## Sc2Co3CuAu3 (Cm)
BEEF-vdW results
remark: doubtful: it includes the strain energy of another functional's geometry
formation energy referenced to the Fmmm phases of Sc2Co3Cu4 and Sc2Co3Au4: -13.13 meV per atom